Computed values

| formula | theory | remark | harmonic ΔG_ads at 200 °C, 10 Pa [eV] | harmonic ΔG_ads at 300 °C, 10 Pa [eV] | harmonic ΔG_ads at 400 °C, 10 Pa [eV] |
|---|---|---|---|---|---|
| N₂ on Ir(100) | rev-vdW-DF2 | this method missed its lab check on binding energies | 0.40 | 0.62 | 0.83 |